Relaxed structures from a DFT study of the aqueous cleavage of the Sn-O bond of Sn(OH)-OSnOH (a cluster model of SnO) by H2O2 (keeping its O-O bond); 3 further explicit waters

They can include metastable forms and fragments. Learned potentials proposed many of the starting structures.

The reactants' complex (10 H, 8 O and 2 Sn atoms, singlet), relaxed in B3LYP-D4 in a continuum of water:
20
pbc="F F F"
O 0.056 1.451 -2.402
Sn 1.922 1.086 -1.443
O 1.262 -1.004 -1.176
Sn -0.577 -2.173 -1.092
O -0.694 -1.848 0.999
O -1.547 1.24 0.877
O -1.625 0.386 2.038
O 1.595 -0.649 2.073
O 0.986 1.528 0.428
O -1.592 -0.196 -1.381
H -0.975 0.454 -1.892
H -1.048 -2.629 1.453
H -0.546 1.399 0.749
H 2.035 -1.593 -1.137
H 0.842 -1.2 1.763
H 1.469 0.175 1.547
H 1.338 2.35 0.804
H -1.315 -0.503 1.674
H 0.143 1.448 -3.369
H -1.729 0.277 -0.513

The products' complex (10 H, 8 O and 2 Sn atoms, singlet), relaxed in B3LYP-D4 in a continuum of water:
20
pbc="F F F"
O 0.647 -1.798 -0.214
Sn -1.146 -2.115 1.158
O -1.961 -0.306 0.418
Sn 1.261 2.348 -0.225
O 0.641 1.406 -1.997
O 1.889 0.393 0.414
O 1.989 0.441 1.867
O -0.108 -1.038 -2.665
O -0.165 -0.894 2.567
O -0.822 1.933 0.602
H 0.341 -1.632 -1.152
H 0.677 2.014 -2.752
H 1.149 -0.949 0.034
H -2.453 -0.412 -0.411
H 0.132 -0.086 -2.455
H -1.073 -1.044 -2.751
H 0.04 -1.393 3.373
H 1.156 -0.053 2.155
H -0.926 2.19 1.533
H -1.268 0.995 0.504

An intermediate (10 H, 8 O and 2 Sn atoms, singlet), relaxed in B3LYP-D4 in a continuum of water:
20
pbc="F F F"
O 0.482 -1.891 -0.05
Sn -1.464 -1.665 1.117
O -1.208 0.469 0.915
Sn 0.58 1.785 0.968
O 0.503 1.619 -1.161
O 1.861 0.026 1.008
O 2.076 -0.326 2.406
O 0.281 -0.716 -2.443
O -0.256 -1.466 2.821
O -2.205 1.52 -1.504
H 0.379 -1.584 -0.997
H 1.015 2.315 -1.603
H 1.11 -1.2 0.353
H -1.777 0.802 0.182
H 1.061 -0.87 -2.997
H 0.421 0.183 -2.03
H -0.243 -2.273 3.359
H 1.22 -0.809 2.635
H -1.228 1.683 -1.538
H -2.608 2.398 -1.442

An intermediate (10 H, 8 O and 2 Sn atoms, singlet), relaxed in B3LYP-D4 in a continuum of water:
20
pbc="F F F"
O -2.741 0.487 0.133
Sn -1.061 -0.766 1.695
O 0.148 1.015 1.281
Sn 1.994 1.537 0.185
O 2.752 -0.384 0.624
O 1.194 0.725 -1.663
O 1.272 -0.721 -1.782
O 1.139 -1.637 2.209
O -0.557 -1.63 -0.162
O -1.344 1.462 -1.95
H -3.134 1.25 0.584
H 2.601 -0.909 -0.187
H -2.242 0.863 -0.644
H -0.365 1.82 1.467
H 1.384 -1.447 3.128
H 1.822 -1.148 1.629
H -1.357 -1.768 -0.694
H 0.541 -1.052 -1.162
H -1.654 1.142 -2.811
H -0.391 1.161 -1.879

An intermediate (10 H, 8 O and 2 Sn atoms, singlet), relaxed in B3LYP-D4 in a continuum of water:
20
pbc="F F F"
O 0.71 -1.511 -0.189
Sn -1.028 -1.677 1.119
O -1.221 0.463 0.737
Sn 0.198 2.078 1.012
O 0.267 2.263 -1.069
O 1.894 0.457 0.755
O 2.386 -0.015 2.028
O 0.027 -0.05 -2.429
O 0.152 -1.055 2.773
O -2.559 0.437 -1.682
H 1.21 -2.337 -0.281
H 0.811 3.014 -1.354
H 1.486 -0.413 0.295
H -1.767 0.569 -0.084
H 0.286 -0.675 -1.711
H 0.206 0.837 -2.019
H 1.554 -0.461 2.423
H 0.194 -1.731 3.467
H -3.113 -0.358 -1.713
H -1.692 0.166 -2.08

The reactants' complex (10 H, 8 O and 2 Sn atoms, singlet), relaxed in B3LYP-D4 in a continuum of water:
20
pbc="F F F"
O -2.323 1.01 -0.11
Sn -0.822 2.499 0.059
O 0.499 1.158 -1.098
Sn 0.503 -0.847 -1.99
O -0.339 -1.755 -0.28
O 1.484 -0.4 1.954
O 0.555 -1.492 2.138
O 2.522 -1.094 -0.439
O -0.127 1.597 1.855
O -1.834 -0.133 -2.388
H -2.122 0.283 -1.506
H -1.306 -1.677 -0.28
H 0.87 0.419 1.917
H 1.325 1.619 -1.325
H 2.228 -0.762 0.452
H 3.244 -0.508 -0.714
H 0.093 2.264 2.525
H 0.186 -1.623 1.2
H -2.424 -0.887 -2.543
H -2.214 0.328 0.573

A reactant or product on its own (2 H, 3 O and 1 Sn atoms, singlet), relaxed in B3LYP-D4 in a continuum of water:
6
pbc="F F F"
O 0.112 1.032 1.327
O 1.356 0.673 0.667
Sn 1.236 -0.618 -0.99
O -0.781 -0.56 -0.609
H -0.566 0.548 0.798
H -1.357 -1.077 -1.194
